Compound  System  Functional  Remark  E_ads for reactive adsorption from the gas phase (negative if exothermic) [eV]
HBr adsorbed on β-Si3N4(0001) with 6.0 Si-H and 6.0 NH per nm²  coverage 0.67 per nm², reacted: split into Br (unbound) and H (on N), 1 Br-H bond opened  ωB97M-V//r2SCAN+rVV10  not checked against measurements; other products may be lower  -0.59
ZnEt2 adsorbed on fluorinated α-Al2O3(1-102), with 8.2 terminal F and 8.2 bridging F per nm²  coverage 0.82 per nm², reacted: split into ZnC2H5 (on F) and C2H5 (on Al), 1 Zn-C bond opened  rev-vdW-DF2//r2SCAN+rVV10  not checked against measurements; the surface is metastable, as it has a lower form; other products may be lower  -2.19
MoOCl4 on the bare p(2×2)-reconstructed Ge(100) surface with buckled dimers  coverage 0.78 per nm², reacted: split into MoOCl3 (on Ge) and Cl (on Ge), 1 Mo-Cl bond opened  rev-vdW-DF2//r2SCAN+rVV10  the same calculation in r2SCAN+rVV10 missed its lab check; other products may be lower  -2.59